Simulation summary

According to GAM, monoclinic Ag2 S1 Se3 Si1 Zn1 [Cm] has a VRH shear modulus G of 17.01 GPa, a Hill-averaged Young's modulus of 44.94 GPa, a ν_VRH of 0.321, a speed of sound (longitudinal, polycrystalline) of 3.692 km/s and a S-wave velocity of the polycrystalline material of 1.895 km/s.
According to r²SCAN, tetragonal B1 Co1 Mg1 Pt2 [P4/mmm] (at the lattice parameters of MgCoNi2B) (remark: doubtful: the run may have ended in a false, metastable or unconverged electronic or spin state) has a VRH shear modulus G of 136.1 GPa, a Hill-averaged Young's modulus of 362.4 GPa, a single-crystal elastic constant C13 of 210.8 GPa and a single-crystal elastic constant C33 of 359.3 GPa.
At the PET-OMAD-S (machine-learned potential) level, trigonal Mg3 S6 Te2 Zn5 [P3m1] shows a VRH shear modulus G of 21.20 GPa, a Hill-averaged Young's modulus of 56.72 GPa, a single-crystal elastic constant C11 of 89.93 GPa, a single-crystal elastic constant C12 of 46.28 GPa, a single-crystal elastic constant C13 of 37.63 GPa and a single-crystal elastic constant C33 of 101.0 GPa.
At the PET-MAD-S 1.6 (machine-learned potential) level, trigonal As1 Ga3 In3 P5 [P3m1] shows a VRH shear modulus G of 37.39 GPa, a Hill-averaged Young's modulus of 94.81 GPa, a single-crystal elastic constant C11 of 123.2 GPa, a single-crystal elastic constant C12 of 43.28 GPa, a single-crystal elastic constant C13 of 34.47 GPa and a single-crystal elastic constant C33 of 142.1 GPa.